At the r2SCAN meta-GGA level, tetragonal AlReWSi [P4/nmm] shows a modulus of elasticity in shear of 173 GPa and a Young's modulus E of 421 GPa.

According to r2SCAN meta-GGA, HfPtSn [F-43m] has a modulus of elasticity in shear of 73.5 GPa and a Young's modulus E of 190 GPa.